{"formula": "interstitial N at the Σ5 (210)[001] symmetric tilt grain boundary in CsCl-type RuAl", "case": "most stable site, one solute atom per 1.19 nm²", "xc": "r²SCAN", "shortest N-Al distance from the solute [Å]": 1.87, "shortest N-Ru distance from the solute [Å]": 2.08, "Bader charge of the N solute [e]": -1.73, "Voronoi volume of the N solute [Å³]": 8.4}
{"formula": "(101)[010] symmetric tilt GB of θ-CuAl2 with an interstitial N solute", "case": "optimal segregation site, A = 0.92 nm² per solute atom", "xc": "r²SCAN", "remark": "a lower structure of the clean boundary exists", "shortest N-Al distance from the solute [Å]": 1.88, "Bader charge of the N solute [e]": -2.64, "Voronoi volume of the N solute [Å³]": 9.9}